| Formula | Symmetry | Functional | Remark | Alloy formation enthalpy from the Cmcm parent compounds Li$_{4}$GeO$_{4}$ and Li$_{4}$GeS$_{4}$ [meV atom⁻¹] |
|---|---|---|---|---|
| Li$_{4}$GeS$_{2}$O$_{2}$ | Cmcm, No. 63 | GGA-PBE | doubtful: the cell and its end members may not have kept one structure | 84.13 |